| crystal | space group | functional | E_hull [meV atom⁻¹] | crystallographic density D_x [g/cm3] |
|---|---|---|---|---|
| Rb2CuNiO4 | Fdd2 | r2SCAN+U | 99 | 3.50 |